Computed values

A (110)-oriented surface of tetragonal aluminum nitride (AlN) (space group P4_2/mnm) (9.4 Å thin film) was studied in DFT-r2SCAN, where its surface energy equals 2.6 J/m².
Within DFT-r2SCAN, the (010) surface of Zr2Ti3N5 (space group Immm) (4.4 Å film) is found to have a surface energy of 1.5 J/m².
A (10-10)-oriented surface of hexagonal intermetallic Y3CoAl3Sn2 (space group P-62m) (6.2 Å thin film) was studied in DFT-PBEsol, where its surface energy equals 1.2 J/m².
A (11-20)-oriented surface of rhombohedral intermetallic Ti2CoAl (space group R3m) (7.1 Å thin film) was studied in MACE-MPA-0 (machine-learned potential), where its surface energy equals 1.5 J/m².